Simulation summary

crystal  space group  theory  result
AgGaAl2  R-3m  r2SCAN  bulk resistivity times mean free path along the axis where the product is largest 11.4 ×10⁻¹⁶ Ω m²
MnZr2S4  C2/m  r2SCAN  maximum spin moment within an atomic sphere 4.06 μB